First-principles data

1. tetragonal Ba₂₄NiV₇O₄₀ (I-4m2, #119): r2SCAN+U volume 17.5 A^3/atom
2. Zn3Ga2Se6 (C2): r2SCAN+rVV10 volume 23.2 A^3/atom